Computed values

1. Pt₇Zn (Fm3̄m): GFN1-xTB (tight binding) shear modulus (Hill average) 16.06 GPa, Young's modulus (Hill average) 46.74 GPa, elastic constant C11 213.2 GPa, elastic constant C12 157.3 GPa, elastic constant C44 10.88 GPa, Poisson's ratio (Hill average) 0.456
2. Y4In3GaSe2 (Pm): MS-B86bl volume 25.1 Å³ per atom
3. YZrSnC (P6̄m2): BEEF-vdW energy of formation -0.71 eV per atom
4. YGaH₆ (R3̄m), +2% equibiaxial strain in (0001): r2SCAN volume 8.8 Å³ per atom
5. Co₂AlSi₂ (P3̄m1), +3% equibiaxial strain in (0001): r²SCAN+rVV10 density of states within about 0.2 eV of the Fermi level 0.330 states/eV per atom
6. CaSnP2O8 (C2/m): r2SCAN mean electron mass 0.66 electron masses
7. RhAsSe (P213), at 10 GPa: HSE12s volume 16.4 Å³ per atom
8. Si5C (Imm2): r2SCAN volume 16.3 Å³ per atom
9. BiSbSTeSe (Cm): r²SCAN+D3(BJ) energy of formation -0.29 eV per atom
10. Hg₄SSe₂Te (P3m1): Stillinger-Weber (force field) (remark: without LO-TO splitting) top optical phonon 330 cm⁻¹
11. TaMoCo₆ (P4/mmm): HSE12s+SOC density of states within about 0.2 eV of the Fermi level 0.328 states/eV per atom
12. Cd2Mg2STeSe2 (Amm2): vdW-DF3-opt2 calculated band gap 0.94 eV